{"compound": "Ba₂IrCuO₆", "space_group": "I4/m, #87", "method": "DFT (r2SCAN)", "spin polarization P close to the Fermi level [%]": 42.07}
{"compound": "PtNi₁₂Sb₃", "space_group": "P4/mmm, #123", "system": "cobalt incorporated on the nickel sublattice (site 5 of 5), doped with 8.33% cobalt", "method": "DFT (r2SCAN)", "remark": "doubtful: the cells may be in different spin or electronic states, so their differences needn't come from the stated change", "average DOS within approximately ±0.4 eV of the Fermi level [states/eV per atom]": 0.882}
{"compound": "Zr₄NiGa", "space_group": "P4/mcc, #124", "method": "DFT (r2SCAN)", "average DOS within approximately ±0.4 eV of the Fermi level [states/eV per atom]": 1.161, "elastic stiffness constant C11 [GPa]": 165.2, "elastic stiffness constant C12 [GPa]": 109.1, "elastic stiffness constant C13 [GPa]": 86.24, "elastic stiffness constant C33 [GPa]": 153.2, "elastic stiffness constant C44 [GPa]": 24.51}
{"compound": "Ni₄Ga₃Ge", "space_group": "R3, #146", "system": "neutral germanium antisite on the nickel site (next to 6 Ga, 1 Ge and 6 Ni), periodic cell with 32 atoms", "method": "hybrid DFT (HSE06)", "average DOS within approximately ±0.4 eV of the Fermi level [states/eV per atom]": 0.237}
{"compound": "CuFeCoGe₂", "space_group": "P2/c, #13", "method": "DFT (LDA)", "average DOS within approximately ±0.4 eV of the Fermi level [states/eV per atom]": 0.679}
{"compound": "WMoC₂", "space_group": "Imm2, #44", "system": "selenium incorporated on the carbon sublattice (next to 4 Mo and 2 W), sublattice concentration 1/16", "method": "r2SCAN+SOC", "remark": "doubtful: it includes the strain energy of another functional's geometry", "substitution energy E_sub [eV]": 2.95}
{"compound": "YNi₂CuGa₄(10-10)", "space_group": "R-3m, #166", "system": "4.7-Å-thick slab", "method": "hybrid DFT (HSE06)", "average DOS within approximately ±0.2 eV of the Fermi level [states/eV per atom]": 0.235}
{"compound": "V₃Ru(110)", "space_group": "Fm-3m, #225", "system": "10.4-Å-thick slab", "method": "DFT (r2SCAN)", "average DOS within approximately ±0.2 eV of the Fermi level [states/eV per atom]": 0.928}
{"compound": "BaAgSi", "space_group": "Immm, #71", "system": "neutral barium-site vacancy, periodic cell with 24 atoms", "method": "DFT (r2SCAN)", "mean radial shift ⟨Δr⟩ of the defect's first neighbours (negative if inward) [Å]": 0.014, "displacement d_max of the most displaced host atom [Å]": 0.222}
{"compound": "WMoSe₃Te", "space_group": "P-6m2, #187", "system": "neutral selenium antisite on the tungsten site, 48-atom supercell, referenced to the pure elements", "method": "hybrid DFT (HSE06)", "remark": "doubtful: it includes the strain energy of another functional's geometry", "defect formation enthalpy ΔH_f [eV]": 5.10}
{"compound": "LiScPb₂O₆", "space_group": "R3, #146", "system": "indium incorporated on the lead sublattice (site 1 of 2), doped with 12.5% indium", "method": "TASK", "cell spin magnetic moment [μB]": 1, "maximum spin magnetic moment on a single atom [μB]": 0.130}
{"compound": "Li4Sr4BiSb3", "space_group": "I4mm", "method": "DFT (PBEsol)", "remark": "doubtful", "static dielectric constant ε_0": 19.3}